[r2SCAN+rVV10] Sc(SCN)S (P21/m): mass density = 2.02 g/cm^3, formation energy with respect to competing phases = 177 meV atom⁻¹, cohesion energy = 5.51 eV per atom
[DFT-r2SCAN] Li2O2 (lithium peroxide) (Cmce): magnetic moment per atom = 0.00 Bohr magnetons per atom
[r2SCAN+D4] TeIBr (P21/m): magnetic moment per atom = 0.00 Bohr magnetons per atom
[r2SCAN+rVV10] PbNiF8 (R-3): volume = 11.4 Å³ per atom
[r2SCAN, for one domain at 0 K] Y3GaS6 (Cmc21): unsigned longitudinal piezoelectric modulus d in the c direction = 1.4 pC/N
[DFT-r2SCAN] Li2ZrS3 (C2/c): ε_∞ = 7.07, wavenumber of the lowest optical phonon at the Γ point = 86 cm⁻¹, frequency of the highest optical mode at the Γ point (LO–TO splitting included) = 420 cm⁻¹, mean polar phonon frequency = 118 cm⁻¹
[PBEsol with the coupling to phonons] Hf3TiC3N (Pm-3m): electronic specific heat coefficient γ = 5.06 mJ/(mol K²)
[r2SCAN, without spin-orbit coupling] Ca3SbN (P63/mmc): electron effective mass m* = 0.54 m0